{"formula": "SrMg2Zn2Ge2", "sg": "R-3m", "case": "Sb substituting for Ge, 1 in 8", "xc": "GGA-PBEsol", "density of states within about 0.4 eV of the Fermi level [states/eV per atom]": 0.283}
{"formula": "tetragonal LaYGa2(110) slab", "sg": "P4/mmm", "case": "15.3 Å slab", "xc": "r²SCAN", "density of states within about 0.2 eV of the Fermi level [states/eV per atom]": 0.523}
{"formula": "orthorhombic BaMg2Ga6(100) slab", "sg": "Immm", "case": "8.6 Å slab", "xc": "GGA-PBEsol", "remark": "doubtful", "density of states within about 0.2 eV of the Fermi level [states/eV per atom]": 0.372}
{"formula": "tetragonal Ru3PtGeSi3(110) slab", "sg": "P4mm", "case": "10.6 Å slab", "xc": "GGA-PBEsol", "surface energy [J/m2]": 1.12}
{"formula": "hexagonal lanthanum indium oxide(11-20) slab", "sg": "P6_3/mmc", "case": "7.6 Å slab", "xc": "HSE", "electron affinity [eV]": 2.32}
{"formula": "tetragonal Fe2PtAu", "sg": "P4/mmm", "xc": "r²SCAN", "density of states within about 0.2 eV of the Fermi level [states/eV per atom]": 0.589, "mean Fermi velocity [10⁵ m/s]": 4.882, "spin polarisation near the Fermi level [%]": -57.61, "largest spin moment on one atom [μB]": 3.126}
{"formula": "rhombohedral Ba3Au(11-20) slab", "sg": "R-3m", "case": "9.2 Å slab", "xc": "DFT-LDA", "work function [eV]": 1.51}
{"formula": "Y2Tl2SSe3", "sg": "P3m1", "case": "neutral S vacancy, 32-atom cell", "xc": "HSE", "theoretical widest gap near the Fermi level [eV]": 0.872, "theoretical gap between filled and empty levels [eV]": 0.565}